Simulation summary

Rb2Te (P6_3/mmc, hexagonal) (at p = 6 GPa) was studied in GGA-PBE, where its me* equals 0.28 m_0.
Within GGA-PBE, Cd5S4Se (R3m) is found to have a me* of 0.11 m_0.
FeK2As2O7 (P-42_1m, tetragonal) was studied in PBE+U, where its enthalpy of formation equals -1.94 eV atom⁻¹.
Within PBE+D3(BJ), Sn2SSe3 (P-3m1) (+3% biaxial strain in the (0001) plane) is found to have a strain energy of 14.96 meV atom⁻¹ and a mean in-plane stress σ∥ (positive = tensile) of 3.076 GPa.